DFT results

* pentlandite-type FeCo₈S₈: r2SCAN + SOC net spin magnetization 0.05 T
* Al₄Au₂La₃ (space group C2/m): DFT-r2SCAN intraband plasma frequency 2.99 eV, square root of the mean-square Fermi velocity 3.38 ×10⁵ m/s, figure of merit ρ_0λ 20.3 ×10⁻¹⁶ Ω m², smallest principal plasma frequency 2.02 eV, largest principal value of ω_p 3.87 eV, ρλ product along the best axis 12.7 ×10⁻¹⁶ Ω m²
* SnY₆P₂Se₃ (space group C2/m): DFT-r2SCAN mean atomic volume 24.8 Å³ per atom
* Sr₂BN₂Br (space group R-3m): GW (G0W0 from r2SCAN) theoretical band-gap energy 4.31 eV
* Zr2Ti4Cu3N3 (space group C2/c): DFT-r2SCAN N 2p PDOS per atom integrated over occupied states 4.1, nitrogen 2p band centre (filled states only, Fermi level at zero) -5.42 eV
* Al3O4F (space group Cc): DFT-r2SCAN formation enthalpy -3.33 eV per atom
* In₂AgPo₃I (space group Cm): r2SCAN+rVV10 m*_h,b 0.17 mₑ, hole mass 3° off the c-axis 1.2 mₑ, hole effective mass at 3° from the normal to the bc plane 24 mₑ
* PaNi₂Tl₃O₆ (space group C2/m): r2SCAN+U Tl 6s PDOS per atom integrated over occupied states 1.6, centre of gravity of the occupied Tl 6s states with respect to the top of the valence band -4.15 eV, Tl 6p PDOS per atom integrated over occupied states 0.9, centre of gravity of the occupied Tl 6p states with respect to the top of the valence band -4.16 eV, Ni 3d PDOS per atom integrated over occupied states 8.2, centre of gravity of the occupied Ni 3d states with respect to the top of the valence band -2.99 eV
* ZnZr2F11 (space group C2/c): DFT-r2SCAN average QTAIM atomic volume of Zn 8.5 Å3, average QTAIM atomic volume of Zr 9.7 Å3, average QTAIM atomic volume of F 14.7 Å3
* CdLiAsS₄ (space group I-4): r2SCAN+rVV10 energy spacing of the two uppermost valence bands 0.38 eV
* SnTlPt₆ (space group P4/mmm): DFT-r2SCAN ε″ (interband, 3 eV) 18, ε″ (interband, 5 eV) 7.3
* NiCe₂LiS₅ (space group Cmc2₁): DFT-r2SCAN average QTAIM atomic volume of Li 3.6 Å3, average QTAIM atomic volume of Ce 18.8 Å3, average QTAIM atomic volume of Ni 11.6 Å3, average QTAIM atomic volume of S 25.1 Å3
* C14H18Cl2N2O2 (space group P-1): DFT-HSE06 theoretical band-gap energy 3.81 eV
* Mo2MnSnN (space group P4/mmm): DFT-r2SCAN optical absorption per unit volume of a small spherical particle in water between 400 and 700 nm 15 μm²/μm³, optical absorption per unit volume of a small spherical particle in water between 700 and 1350 nm 4.5 μm²/μm³
* NiTaGe (space group Pnma): DFT-r2SCAN ε″ (interband, 0.5 eV) 58, ε″ (interband, 0.75 eV) 41, ε″ (interband, 1 eV) 22, ε″ (interband, 1.25 eV) 19, ε″ (interband, 1.5 eV) 19, ε″ (interband, 2 eV) 22
* InMoZr₂ (space group P4/mmm): DFT-r2SCAN electric field gradient V_zz at Zr 2.76 ×10²¹ V/m², asymmetry parameter of the electric field gradient at Zr 0.00, absolute value of the nuclear quadrupole coupling constant of zirconium 11.7 MHz, Zr NQR frequency ν_NQR (highest line) 3.52 MHz, electric field gradient V_zz at Mo 8.81 ×10²¹ V/m², asymmetry parameter of the electric field gradient at Mo 0.00
* zinc molybdenum oxide (space group P2₁/c): DFT-r2SCAN energy spacing of the two uppermost valence bands 0.00 eV
* CuHoGe (space group P6₃mc): DFT-r2SCAN incompressibility 97 GPa
* Sc2MgPd4Al (space group P4/mmm): DFT-r2SCAN mean atomic volume 16.4 Å³ per atom
* AlNiTb (space group P-62m): DFT-r2SCAN Bader partial charge averaged over Tb sites 1.37 e, Bader partial charge averaged over Ni sites -1.97 e, Bader partial charge averaged over Al sites 0.60 e
* La2Co2Zn2C (space group C2/m): DFT-r2SCAN Zn 3d PDOS per atom integrated over occupied states 9.9, zinc 3d band centre (filled states only, Fermi level at zero) -7.04 eV, C 2p PDOS per atom integrated over occupied states 3.2, carbon 2p band centre (filled states only, Fermi level at zero) -3.63 eV
* Sc₆As₃Se₂S (space group C2/m): DFT-r2SCAN Sc 3d PDOS per atom integrated over occupied states 1.9, scandium 3d band centre (filled states only, Fermi level at zero) -3.34 eV, As 4s PDOS per atom integrated over occupied states 1.6, arsenic 4s band centre (filled states only, Fermi level at zero) -11.67 eV, As 4p PDOS per atom integrated over occupied states 4.1, arsenic 4p band centre (filled states only, Fermi level at zero) -3.50 eV
* CuBr₃ (space group P-1): r2SCAN+rVV10 density of states at the Fermi level 0.19 per eV per atom
* SnZnAu₆Sr₂ (space group C2/m): DFT-r2SCAN ε″ (interband, 3 eV) 5.4, ε″ (interband, 5 eV) 4.5